(NH3OH)2SiF6·2H2O (space group C2/c) / r2SCAN+rVV10 shifted to the HSE06 gap / 589 nm refractive index for polarization 64° off the c-axis: 1.43 / index of refraction at 589 nm along a principal axis tilted 25° from a: 1.45 / b-axis refractive index at 589 nm: 1.47